Calculated properties

Calculations on Mg4SSeTe2 (C2/m) with AM05 yield a ΔE<sub>f</sub> of -1.06 eV/atom.
With DFT-LDA, we obtain for Cd<sub>2</sub>Pb<sub>2</sub>Se<sub>3</sub>Te (P3m1) (remark: doubtful: it includes the strain energy of another functional's geometry) a ΔE<sub>f</sub> of -0.32 eV/atom.
With SCAN, we obtain for YB<sub>12</sub> (Fm-3m) (remark: doubtful: it includes the strain energy of another functional's geometry) a ΔE<sub>f</sub> of -0.26 eV/atom.
Calculations on FeCo3Ni (Pmm2) with DFT (PBEsol) (remark: not the ground state) yield a ΔE<sub>f</sub> of 0.07 eV/atom.
Calculations on CsHg<sub>2</sub>AlTe<sub>4</sub> (I222) with DFT (PBEsol) yield a ΔE<sub>f</sub> of -0.44 eV/atom.
Calculations on La<sub>4</sub>YZr<sub>3</sub>Bi<sub>2</sub>Sb<sub>2</sub> (C2) with PET-OMat-S (machine-learned potential) yield a ΔE<sub>f</sub> of -0.70 eV/atom.
Calculations on Sc3TiO (Pm-3m) with r2SCAN meta-GGA (remark: not the ground state) yield a ΔE<sub>f</sub> of -1.24 eV/atom.
With PBEsol+D3(BJ), we obtain for C<sub>5</sub>H<sub>9</sub>NSe<sub>3</sub>S (P1) a ΔE<sub>f</sub> of -0.02 eV/atom.